Calculated properties

| compound | case | theory | remark | change in adsorption energy relative to the clean surface (positive = weaker binding) [eV] |
|---|---|---|---|---|
| H(ads) on Ru(10-15) precovered with C5H5 at 1.8 groups/nm² | cell cross-section 1.69 nm^2 | RPBE//rev-vdW-DF2 | the same calculation in rev-vdW-DF2 missed its lab check on clean surfaces; the clean surface's cell may differ in width | 0.02 |